{"formula": "SiO2(101) (α-cristobalite, 4.9 single silanols/nm²)", "case": "reaction OH* + NH3 → NH2* + H2O (surface group's replacement), calculated in a cell of 1.63 square nanometers", "xc": "HSE06-D3(BJ)//r²SCAN+rVV10 with a CCSD(T) cluster correction", "remark": "not checked against measurements", "binding energy of the reactant to the surface (negative if bound) [eV]": -0.70, "net energy change from isolated reactants to isolated products [eV]": 0.43, "reaction energy ΔE from non-interacting reactants to adsorbed products, desorption not included [eV]": -0.24, "desorption energy of the gas-phase product [eV]": 0.66}